{"formula": "Si3N4 on the polar faces of GaN", "case": "interstitial H (charge -1; 4.7 Å into the GaN from the interface at the N face (000-1) of GaN; nearest its centre are H at 0.0 Å, Ga at 1.8 Å and Ga at 1.8 Å) in a stack", "xc": "PBEsol on HSE06 geometries", "remark": "atoms' shifts narrowly missed their lab check; one small model of the interface", "average initial-state Ga 2p BE shift due to the defect for 2 atoms 2.7 Å from its center [eV]": -0.33, "initial-state Ga 2p BE with the defect minus that without it, for one atom 3.7 Å from the defect center [eV]": -0.40, "initial-state contribution to the defect-induced Ga 2p binding-energy shift ΔE_B of an individual atom 3.8 Å from the defect center (algebraically lower of 2 distinct shifts at that distance) [eV]": -0.45, "defect-induced ΔE_B(Ga 2p) (initial state, averaged over 2 atoms 3.8 Å from the defect center, higher of 2 distinct values there) [eV]": -0.38}
{"formula": "NbC (niobium carbide)", "sg": "#225", "case": "In diffusing by the vacancy mechanism, on Nb's site, paired with a vacancy of Nb", "xc": "RPBE on r²SCAN geometries", "remark": "not checked against measurements; the ideal crystal is unstable in this method", "solute–vacancy binding enthalpy at 0 K (positive when the pair is bound) [eV]": -0.13}
{"formula": "amorphous In-Ga-Zn-O (In:Ga:Zn = 1:4:1)", "case": "O atom (bonded to 1 In and 2 Ga; 2.71 Å from the defect) at interstitial H (charge -1; as H on metal; nearest metals In at 1.8 Å, Ga at 2.2 Å, Ga at 2.5 Å, Ga at 2.7 Å and In at 2.8 Å)", "xc": "LAK on r²SCAN geometries", "remark": "such values missed their lab check; a learned potential made the glass; usually not the lowest form at this charge; includes a lasting rearrangement of the glass; the sign means little, as η is near 1", "¹⁷O C_Q [MHz]": 5.60}
{"formula": "Cu", "sg": "Fm-3m", "case": "Ru-Ti pair (Ru on Cu's site and Ti on Cu's site), 108-site supercell, 3.61 Å apart, on lattice sites 3.57 Å apart, sharing 4 host neighbours", "xc": "DFT (r2SCAN)", "shortest Ti-Cu interatomic distance [Å]": 2.56, "off-centre shift of titanium relative to its lattice site [Å]": 0.02}
{"formula": "amorphous oxide of In and Zn in the atomic ratio 1:5", "case": "Zn atom (neighbours O at 1.87, 1.93 and 2.15 Å; H at 1.76 Å; nearest metal Zn at 2.58 Å; 1.76 Å from the defect) at an O vacancy holding one H (charge -1; as H on metal; the missing O was bonded to 4 Zn; nearest metals Zn at 1.9 Å, Zn at 1.9 Å, Zn at 2.0 Å, Zn at 2.5 Å and In at 3.0 Å)", "xc": "LAK ΔSCF on r²SCAN geometries", "remark": "not checked against measurements; a learned potential made the glass; it may ionize in a larger cell; metals trap two of the electrons, and in HSE06 such forms are almost never as stable as charge +1; without the cell's charged background, about 0.2 eV higher per unit of positive charge", "core-electron binding energy shift ΔCEBE of Zn 2p from the Zn mean in the defect-free film [eV]": 0.49}
{"formula": "(101)-oriented alpha-cristobalite SiO2 with a silanol number of 4.9 OH/nm2 (all single silanols)", "case": "reaction O-W(NtBu)2(NMe2)* + H → O-W(NtBu)2* + HNMe2 (ligand's removal by a hydrogen atom; following O-H* + W(NtBu)2(NMe2)2 → O-W(NtBu)2(NMe2)* + HNMe2; the grafted W is bonded to one O of the surface), 1.63 nm² cell", "xc": "HSE06-D3(BJ)//r²SCAN+rVV10", "position of the reacted slab's lowest empty electronic state relative to E_vac after release of any product gas [eV]": -2.64}
{"formula": "2H-MoS2", "sg": "P63/mmc", "case": "vacancy of S next to interstitial H, 2H polytype, at the measured lattice, charge +1, C3v symmetry", "xc": "RPBE", "average distance between the defect H atom and 3 neighboring Mo atoms [Å]": 2.048}
{"formula": "gaseous Ru(acac)(CO)", "case": "name: (acetylacetonato)(carbonyl)ruthenium", "xc": "binary-encounter-Bethe (BEB) theory on Hartree-Fock orbitals with an ωB97M-V threshold", "remark": "not checked against measurements", "total ionisation cross section σ_ion for 8 eV electrons [Å²]": 0.0702, "total ionisation cross section σ_ion for 10 eV electrons [Å²]": 0.554, "total ionisation cross section σ_ion for 12 eV electrons [Å²]": 1.52}
{"formula": "4H-SiC", "case": "vacancy-F pair (VC–FC), on the hexagonal site of C and the quasi-cubic site of C, net spin 1 μB at charge +2 and 0 μB at charge +1, in a metastable form at charge +2", "xc": "DD-r²SCAN", "remark": "it has rearranged away from the named sites; such values missed their lab check", "E_rel (q = +2, from the q = +1 geometry) [eV]": 0.65, "Huang–Rhys factor on the q = +2 potential energy surface, starting from the q = +1 structure": 17, "accepting-mode phonon energy ħΩ for charge state +2, along the +2/+1 configuration coordinate [meV]": 34, "E_rel (q = +1, from the q = +2 geometry) [eV]": 0.60, "Huang–Rhys factor on the q = +1 potential energy surface, starting from the q = +2 structure": 15, "accepting-mode phonon energy ħΩ for charge state +1, along the +2/+1 configuration coordinate [meV]": 36}
{"formula": "the gas-phase dissociative ionization e⁻ + GaMe2(hmds) → GaMe2 + hmds⁺ (rearranged) + 2 e⁻", "case": "hmds: bis(trimethylsilyl)amido", "xc": "r²SCAN-D4//ωB97X-D3(BJ)", "remark": "not checked against measurements", "E_th (thermochemical, 0 K) [eV]": 9.67}
{"formula": "α-Al2O3", "sg": "#167", "case": "F-C pair (FO–CAl), charge +1, spin 1/2, about C1 symmetry, nucleus: F with 3 Al at 1.85 to 2.11 Å, part of the defect, 2.97 Å from the atom with the most spin", "xc": "r²SCAN on HSE06 geometries", "Voronoi spin population of the atom [electrons]": 0.001}
{"formula": "amorphous InGaZnO4 (cooled at 270 K/ps)", "case": "metal atom (of those within 4 Å) whose 1s level changes most at interstitial H (charge +1)", "xc": "r²SCAN ΔSCF", "remark": "not checked against measurements; a learned potential made the glass; without the cell's charged background, about 0.2 eV higher per unit of positive charge; most sites include a lasting rearrangement of the glass", "In 3d core-level shift (CLS) averaged over 9 In sites and referenced to the mean In binding energy in the defect-free film [eV]": 0.28, "lower end of the range of In 3d binding-energy shifts ΔE_b at 9 In sites (zero at the In mean of the film without defects) [eV]": -0.03, "highest In 3d core-level shift among 9 In sites, relative to the mean In 3d binding energy of the defect-free film [eV]": 0.75, "site-averaged In 3d CLS in 5-fold oxygen coordination (4 sites, site BE minus mean In BE in the defect-free film) [eV]": 0.40}
{"formula": "cubic Y2O3", "case": "Zn substituting for Y (ZnY), charge +1, spin 1, on the Y site with 6 O at a mean 2.28 Å, about C2 symmetry, nucleus: O with 3 Y at 2.26 to 2.36 Å, with the most spin, mean of 2 alike", "xc": "r²SCAN on HSE06 geometries", "remark": "a lower, rearranged state exists", "¹⁷O quadrupolar coupling constant C_Q [MHz]": -13.1, "Voronoi spin population of the atom [electrons]": 0.730}
{"formula": "gaseous Pt(OAc)", "case": "name: (acetato)platinum", "xc": "binary-encounter-Bethe (BEB) theory on Hartree-Fock orbitals with an ωB97M-V threshold", "remark": "not checked against measurements; its ionization threshold is unsure", "total ionisation cross section σ_ion for 10 eV electrons [Å²]": 0.172, "total ionisation cross section σ_ion for 12 eV electrons [Å²]": 0.676, "total ionisation cross section σ_ion for 15 eV electrons [Å²]": 2.04}
{"formula": "amorphous ZrSiO4", "case": "one N2 molecule, at one cell's bottleneck, centred 1.91 Å from the nearest atom of the undisturbed glass, closest contact N to O 2.21 Å", "xc": "r²SCAN+rVV10", "remark": "not checked against measurements; a learned potential made the glass; bonds of the glass change; what the saddle joins is unconfirmed; the barrier is only a lower bound for its path", "percolation barrier for permeation through the glass, measured from the free gas [eV]": 2.15, "bottleneck energy of the easiest diffusion path through the glass, relative to the most stable site [eV]": 1.97, "ZPE-corrected minus uncorrected permeation barrier [eV]": 0.08}
{"formula": "ordered Hf0.5Zr0.5O2", "sg": "#7", "case": "Y-F pair (YHf–FO), polar orthorhombic phase, Hf and Zr in alternate (001) planes, charge -1, spin 1/2, on the O site with 1 Hf and 2 Zr at a mean 2.11 Å, about C1 symmetry, nucleus: Hf with 7 O at 2.06 to 2.23 Å, 3.39 Å from the atom with the most spin", "xc": "r²SCAN on HSE06 geometries", "remark": "hardly checked against measurements for such a metal; this charge is never the stable one; the isotropic part lacks core polarization", "isotropic hyperfine coupling constant of ¹⁷⁷Hf [MHz]": 24.4, "axial part (A∥ − A_iso)/2 of the ¹⁷⁷Hf hyperfine tensor [MHz]": -0.83}
{"formula": "cubic BN", "case": "Ni substituting for B (NiB), charge -1, spin 1, about Cs symmetry, nucleus: B with 4 N at 1.51 to 1.59 Å, 2.58 Å from the atom with the most spin, mean of 2 alike", "xc": "hybrid DFT (HSE06)", "remark": "in a test radical the isotropic part was over 25% off the all-electron value", "a_iso(¹¹B) [MHz]": -1.33, "A_dip(¹¹B) (A∥ = A_iso + 2A_dip) [MHz]": 1.19}
{"formula": "CHCC* → CHC* + C* on Al-terminated NiAl(100)", "xc": "r²SCAN+rVV10//rev-vdW-DF2", "remark": "not checked against measurements", "energy change of the surface reaction, each species adsorbed on its own [eV]": -0.17}
{"formula": "F2* on rutile TiO2(110) chlorinated with 2.6 on-top and 2.6 bridging Cl per nm²", "case": "coverage 0.87 per nm², reacted: split into 2 × F (on Ti), 1 F-F bond opened", "xc": "ωB97M-V//r²SCAN+rVV10", "remark": "not checked against measurements; depends on the slab's thickness; other products may be lower", "ΔE_ads, reactive, from the gas phase (exothermic < 0) [eV]": -5.19}
{"formula": "In2O3:Se (Ia-3, 4.17% of O sites, [Se] = 1.9×10²¹ cm⁻³)", "case": "periodic array of neutral dopants, at the undoped r2SCAN lattice, no spin-orbit coupling", "xc": "HSE06 on r²SCAN geometries", "remark": "not checked against measurements", "theoretical mean energy of the second-lowest impurity band in the gap relative to the VBM [eV]": 0.89, "theoretical E_min − E_VBM of the second-lowest impurity band in the gap [eV]": 0.88, "theoretical E_top of the second-lowest in-gap impurity band − E_VBM [eV]": 0.93, "filling of the second-lowest impurity band in the gap [%]": 100, "Se-projected weight of the second-lowest impurity band within the bandgap [%]": 34, "Se-neighbor fraction of the second-lowest IB in the gap [%]": 8}
{"formula": "Sn-doped antipolar orthorhombic Pbca Hf0.5Zr0.5O2 with 6.25% of the cation sites occupied by Sn", "case": "clamped to the polar phase's (111) plane at 0% biaxial strain, in its own lowest orientation, one quasi-random Hf15Zr15Sn2O64 cell", "xc": "DFT-PBEsol", "remark": "not checked against measurements", "energy referenced to the polar Pca21 film [meV per formula unit]": -11.7}
{"formula": "reaction Al(C2H5)(Cp)* → Al(Cp)* + C2H5* on Al/Cu-terminated η2-CuAl(001) (axes b < c < a)", "xc": "r²SCAN+rVV10//rev-vdW-DF2", "remark": "the same calculation in rev-vdW-DF2 missed its lab check", "intrinsic activation energy of the surface step, from the adsorbed reactant [eV]": 0.27}
{"formula": "adsorption structure of CF4 on bare, non-hydroxylated β-Si3N4(0001)", "case": "coverage 0.67 per nm², reacted: split into CF2 (on N) and 2 × F (on Si), 2 C-F bonds opened", "xc": "r²SCAN+rVV10", "remark": "not checked against measurements; the surface is metastable, as it has a lower form; other products may be lower", "ΔE_ads, reactive, from the gas phase (exothermic < 0) [eV]": -5.69}
{"formula": "silyl-transfer reaction MoOCl3 + Si2Cl6 → MoO(SiCl3)Cl2 + SiCl4 in the gas phase", "xc": "PBE0-D3(BJ)//ωB97X-D3(BJ)", "remark": "not checked against measurements", "enthalpic barrier at 298 K from infinitely separated reactants along the doublet reaction path [kJ mol⁻¹]": 155.5}